RuO4 adsorbed on dried amorphous SiO2, with strained, exposed Si and 1.4 free OH per nm², coverage 0.69 per nm², intact; rev-vdW-DF2//r2SCAN+rVV10 (remark: the same calculation in r2SCAN+rVV10 missed its lab check; one small patch, and a learned potential made the glass; the surface is metastable, as it has a lower form); adsorption energy (negative if bound): -0.66 eV
phenol adsorbed on bare Si(100), with buckled dimers (p(2×2)), coverage 0.85 per nm², intact; RPBE-D3//r2SCAN+rVV10 (remark: the same calculation in r2SCAN+rVV10 missed its lab check); adsorption energy (negative if bound): -1.17 eV